Ba3SrTe2Se2 [R-3m], (01-15) surface by r2SCAN+rVV10 => surface energy 0.56 J/m2
Ni6GeSe2 [P-62m], (10-10) surface by r²SCAN => adsorption energy of whole H2 in r2SCAN -0.23 eV
Ag4O2N2S [Pna21], start: r²SCAN by GW (G0W0 from r2SCAN) => calculated band gap 2.20 eV
HZO [No. 4], neutral vacant O site (VO), O-rich by r²SCAN => formation energy 6.60 eV
Ce7In3O2 [No. 139] by r²SCAN => volume 26.8 Å³/atom
RbFeO3 [No. 62] by r2SCAN+U => volume 17.3 Å³/atom
(110)-oriented ZnIn2SiP4 surface [No. 82] by r2SCAN+rVV10 (remark: may be polar) => surface energy 1.02 J/m2
Cs3Li2Te2 [No. 139] by r2SCAN+rVV10 => largest atomic moment 0.13 μB, magnetisation 0.03 T, size of the spin polarisation at Fermi level 36 %
MgCdTe2 [No. 115] by HSE06 => calculated least direct gap 1.97 eV, calculated band gap with spin-orbit coupling 1.67 eV
CaNi4Sn [No. 216] by r²SCAN => net magnetic moment 0.00 μB/atom
Pd3B [C2/m] by r²SCAN => bulk modulus 160 GPa
(001)-oriented Pb4LaTe5 surface [No. 139] by r²SCAN => surface energy 0.20 J/m2
Ge11Si5O32 [No. 65] by r²SCAN => calculated band gap 3.41 eV
Ga2AlP3 [No. 156] by r²SCAN => density 3.52 g/cm³, energy above competing phases 2 meV/atom, cohesive energy 3.83 eV/atom
CdSiP2 [I-42d], (102) surface by r2SCAN+rVV10 => surface energy 0.97 J/m2
La2NiRuGe2 [No. 115] by r²SCAN => formation energy -0.69 eV/atom
Zn2Al3Sb3Te2 [Cmc21] by r2SCAN+rVV10 => bulk modulus 54 GPa
(100)-oriented Ni2Cu2Zn3Sn surface [No. 115] by r²SCAN => adsorption energy of whole H2 in r2SCAN -0.33 eV
Ti2TaNbC4 [P2/c] by r²SCAN => shear modulus 220 GPa, Young's modulus 528 GPa
Mg2ZnBN3 [No. 194] by r²SCAN => bulk modulus 119 GPa
KNa2SrPd6B2 [P6/mmm] by r²SCAN => density 6.21 g/cm³, energy above competing phases 7 meV/atom, cohesive energy 3.86 eV/atom, states at Fermi level 0.18 per eV per atom
CsHf6Si6Sb4Te2 [No. 63] by r2SCAN+rVV10 => density 7.44 g/cm³, energy above competing phases 65 meV/atom, cohesive energy 5.18 eV/atom, states at Fermi level 0.27 per eV per atom
SrSmGaO4 [No. 33] by rev-vdW-DF2 => volume 13.1 Å³/atom
(10-11)-oriented Ga5Al3GeO14 surface [No. 146] by r²SCAN (remark: may be polar) => surface energy 1.53 J/m2